* bixbyite Dy$_{2}$O$_{3}$, substitutional Al on the Dy site, Wyckoff 8a site, 6-fold coordinated by O, mean neighbour distance 2.28 Å: r2SCAN number of unpaired electrons outside 4f shells in charge state +3 1, number of unpaired electrons outside 4f shells in charge state +1 1, number of unpaired electrons outside 4f shells in charge state 0 0.0
* GaAl7N8 (Cm), Er on Ga's site, an ordered alloy: r2SCAN number of unpaired electrons outside 4f shells in charge state +1 1, number of unpaired electrons outside 4f shells in charge state 0 0.0